Within LDA on r2SCAN+rVV10 geometries, a shorted capacitor of polar (Pca21) Hf0.5Zr0.5O2 (001) between Ta(110) electrodes (8 cation planes thick, ordered alloy, bcc Ta strained to fit the film, abrupt single-domain model, polarization counted from cubic fluorite) (remark: not checked against measurements) is found to have an out-of-plane electric field E_z inside the film (negative if antiparallel to P) of 3.1 MV/cm.

a short-circuited SrMoO3/KNbO3/SrMoO3 (001) capacitor with a tetragonal P4mm film and SrO-terminated electrodes (17 cation planes thick, ending in NbO2, cubic perovskite SrMoO3 strained to fit the film, started as one domain, polarity named as it started) was studied in RPBE on r2SCAN+rVV10 geometries (remark: not checked against measurements; the film split into two opposed domains, so its polarization and field are only means; sensitive to the k-mesh; carriers spilled into the film in r2SCAN+rVV10, so barriers and fields reflect a pinned band edge, not the interface; rough, as the potential in the film isn't linear), where its out-of-plane electric field E_z inside the film (negative if antiparallel to P) equals 0.0 MV/cm.

a ferroelectric Pca2_1 Hf0.5Zr0.5O2(001) film sandwiched between W(110) electrodes under short-circuit conditions (8 cation planes thick, ordered alloy, bcc W strained to fit the film, abrupt single-domain model, polarization counted from cubic fluorite, with 1/2 N added for each outermost cation at its top interface, polarized away from the top interface) was studied in TASK on r2SCAN+rVV10 geometries (remark: not checked against measurements), where its out-of-plane electric field E_z inside the film (negative if antiparallel to P) equals 1.8 MV/cm.

Within TASK on r2SCAN+rVV10 geometries, a Pca2_1 Hf0.5Zr0.5O2(001) ferroelectric capacitor with IrAl(110) top and bottom electrodes in short circuit (8 cation planes thick, ordered alloy, CsCl-type IrAl strained to fit the film, abrupt single-domain model, polarization counted from cubic fluorite) (remark: not checked against measurements) is found to have an out-of-plane electric field E_z inside the film (negative if antiparallel to P) of 1.6 MV/cm.